- vanadium monosulfide [P-6m2]: r²SCAN-L formation energy -0.95 eV atom⁻¹; vs expt.: VS (B8, P63/mmc): formation enthalpy -188 kJ/mol (298 K)
- Cu3Ni3Sn2 [Fmmm]: PET-OMat-S (machine-learned potential) θ_D from the mean sound velocity 313.6 K